InAlGaB5N8 (Pm) by r²SCAN (remark: doubtful: the cell and its end members may not have kept one structure) → energy of mixing from GaAl2B5N8 and GaIn2B5N8 in the Pm structure 97.84 meV/atom